Task: estimate the PBE+D3(BJ) result for Ga substituting for Si (site 1 of 5) in SnSi5C6 (P3m1) (1 in 15) (remark: doubtful).
Answer: net spin moment of the cell 0.021 μB and largest spin moment on one atom 0.002 μB

Q: What does DFT (PBE) give for In₃Al₂PAs₄ (Cm)?
A: The hole mass (harmonic mean over directions) is 0.097 m_e.

Task: estimate the hybrid DFT (HSE06) result for a neutral Co monovacancy (V_Co) in 2H-AgCoO₂ (32-atom cell).
Answer: calculated widest gap near the Fermi level 1.513 eV, calculated gap between filled and empty levels 1.513 eV, net spin moment of the cell 3 μB and largest spin moment on one atom 0.772 μB

Task: estimate the GFN1-xTB (tight binding) result for a substitutional Ga impurity at the Si site (Ga_Si) in ordered Si₀.₃₇₅Ge₀.₆₂₅ (P4̄3m) (8.33% Ga).
Answer: calculated gap between filled and empty levels 0.000 eV

Task: estimate the optB88-vdW result for the neutral Sb self-interstitial (Sbᵢ) in BaPtSb (P6̄m2) (24-atom cell).
Answer: density of states within about 0.4 eV of the Fermi level 0.420 states/eV per atom

Q: What does DFT (PBE) give for the (110) surface of NbRu₂Al (P4/mmm) (4.4 Å film)?
A: The work function is 4.55 eV.

Task: estimate the DFT (PBEsol) result for the (112̄0) surface of ordered CdS₀.₈Se₀.₂ (R3m) (6.2 Å film).
Answer: ionization potential 5.82 eV

Task: estimate the DFT (PBEsol) result for a neutral C monovacancy (V_C) (site 1 of 3) in GeSi₃C₃Sn (P3m1) (32-atom cell, from the pure elements) (remark: doubtful: it includes the strain energy of another functional's geometry).
Answer: formation energy 2.55 eV